{"compound": "Zn6La2SiGe", "space_group": "Amm2", "method": "r2SCAN meta-GGA", "lattice parameter a [Å]": 5.958, "b-axis lattice constant [Å]": 5.966, "c-axis length [Å]": 10.70, "crystallographic density D_x [g/cm3]": 6.734, "average nearest-neighbour interatomic distance [Å]": 2.634}
{"compound": "Co5MoNb6", "space_group": "Immm", "method": "r2SCAN meta-GGA", "lattice parameter a [Å]": 4.401, "b-axis lattice constant [Å]": 6.204, "c-axis length [Å]": 13.18, "crystallographic density D_x [g/cm3]": 8.747, "average nearest-neighbour interatomic distance [Å]": 2.673}